* tetragonal potassium tantalum oxide (K₃Ta₂O₇) (I4/mmm): r2SCAN meta-GGA spin polarisation of the current, negative for the minority spin -100 %, lowest plasma frequency of any direction 0.07 eV, highest plasma frequency of any direction 1.70 eV, resistivity times mean free path 68.1 10⁻¹⁶ Ω m², resistivity times mean free path, along the best axis 45.4 10⁻¹⁶ Ω m², root-mean-square Fermi velocity 2.55 10⁵ m/s